DFT results

Task: estimate the GGA-PBEsol result for monoclinic AgAlGaS₃Br (space group Cm, no. 8) (1 + 1 superlattice) (remark: doubtful).
Answer: directional harmonic mean hole mass ⟨1/mh*⟩⁻¹ 1.016 mₑ

Task: estimate the GGA-PBEsol result for monoclinic Pb₃SnS₂Te₂ (space group Cm, no. 8) (remark: doubtful).
Answer: directional harmonic mean hole mass ⟨1/mh*⟩⁻¹ 0.123 mₑ

Task: estimate the r²SCAN result for Na2SrS2 (space group P-3m1) (remark: doubtful).
Answer: directional harmonic mean hole mass ⟨1/mh*⟩⁻¹ 0.951 mₑ

Q: What does GLLB-SC give for monoclinic Ba₂HFI₂ (space group P2₁/m, no. 11) (2 + 2 superlattice) (remark: doubtful)?
A: The directional harmonic mean hole mass ⟨1/mh*⟩⁻¹ is 1.622 mₑ.

Task: estimate the GGA-PBEsol result for monoclinic Mg₂TiGeO₆ (space group C2/m, no. 12) (1 + 1 superlattice).
Answer: directional harmonic mean hole mass ⟨1/mh*⟩⁻¹ 0.976 mₑ

Q: What does HSE give for monoclinic LiCuAl₂Se₂S₂ (space group C2, no. 5) (1 + 1 superlattice)?
A: The directional harmonic mean hole mass ⟨1/mh*⟩⁻¹ is 1.103 mₑ.

Task: estimate the HSE result for orthorhombic ordered Sn₀.₅Ge₀.₅S₂ (space group P222₁, no. 17) (2 + 2 superlattice).
Answer: directional harmonic mean hole mass ⟨1/mh*⟩⁻¹ 0.719 mₑ

Task: estimate the r²SCAN result for Y2C3N6 (space group C2/m) (remark: doubtful).
Answer: directional harmonic mean hole mass ⟨1/mh*⟩⁻¹ 1.570 mₑ